Computed values

When a substitutional Mo impurity at the Cu site (MoCu) in delafossite copper gallium oxide [#166] (dopant: Mo, 14.3%) is calculated with OFR2, the total magnetization of the cell is 4.969 Bohr magnetons and the largest local spin magnetic moment μ_spin is 3.245 Bohr magnetons.
When a substitutional In impurity at the Ge site (InGe) in a sheet of GeS (germanium monosulfide) (1 of 16 replaced) is calculated with GGA-PBEsol, the total magnetization of the cell is 1 Bohr magnetons and the largest local spin magnetic moment μ_spin is 0.193 Bohr magnetons.
When a substitutional As impurity at the Se site (AsSe) (site 3 of 4) in ordered W0.75Mo0.25S0.5SeTe0.5 [#156] (1 of 12 replaced) is calculated with r2SCAN+D3(BJ) (remark: doubtful), the total magnetization of the cell is 0.147 Bohr magnetons and the largest local spin magnetic moment μ_spin is 0.023 Bohr magnetons.
We ran GGA-PBEsol on a substitutional Cr impurity at the Al site (CrAl) in rhombohedral AlBiO3 [#161] (1 of 8 replaced) and found that its total magnetization of the cell is 3 Bohr magnetons and its largest local spin magnetic moment μ_spin is 2.427 Bohr magnetons.
When S substituting for O (6-fold site) in Fr3MnO4 [Imm2] (1 in 16) is calculated with GGA-PBEsol, the total magnetization of the cell is 8 Bohr magnetons and the largest local spin magnetic moment μ_spin is 1.444 Bohr magnetons.
When a neutral vacant Rb site (VRb) in H4PtRb2 [#136] (cell size N_atoms = 56) is calculated with r²SCAN, the total magnetization of the cell is 1 Bohr magnetons and the largest local spin magnetic moment μ_spin is 0.083 Bohr magnetons.
We ran PBEsol+D3 on a substitutional In impurity at the Zn site (InZn) in ZnAl2Te4 (zinc aluminum telluride) [#111] (1 of 4 replaced) (remark: doubtful: the moment doesn't fit the electron count, so bands are partly filled on this k-mesh) and found that its total magnetization of the cell is 0.853 Bohr magnetons and its largest local spin magnetic moment μ_spin is 0.118 Bohr magnetons.
When a substitutional Sb impurity at the Ge site (SbGe) in double perovskite GeLa2MgO6 (1 of 7 replaced) is calculated with r²SCAN, the total magnetization of the cell is 1 Bohr magnetons and the largest local spin magnetic moment μ_spin is 0.217 Bohr magnetons.